Calculated properties

interstitial H near the interface of amorphous La2O3 on amorphous SiO2 (5.3 Å into the amorphous La2O3 from interface 2, bonded to 1 O at charge +1, bonded to 3 La at charge -1) was studied in HISS (remark: one site in one model; the H stays a proton, with its electrons on the stack's own atoms; not converged with the cell's size; the same calculation in HSE06 missed its lab check), where its effective correlation energy U (charge 0) equals -1.87 eV.